Computed values

Calculations on SnGe7Se8 (Cm) (+0.8% biaxial strain in the (001) plane) with PBE0@PBE yield a theoretical bandgap energy of 2.21 eV. With PET-OMAD-S (machine-learned potential), we obtain for orthorhombic Ag5PS4Cl2 (Amm2, #38) an enthalpy of formation of -0.29 eV/atom. Calculations on cubic FeIrPd2 intermetallic (Fm-3m, #225) with BLYP yield a volume of 15.6 Å^3/atom. With PBE, we obtain for Pd3Nb2Se8 (Pbam) (-1.2% biaxial strain in the (010) plane) a theoretical minimum direct band gap of 0.561 eV.